Simulation summary

crystal, space group, theory, remark, magnetization M [μB per atom]
Ir2Fe3Cr3N2, Fmmm, rev-vdW-DF2, doubtful, 0.27
Pt2CoMn5, I4/mmm, MGGAC, -, 2.58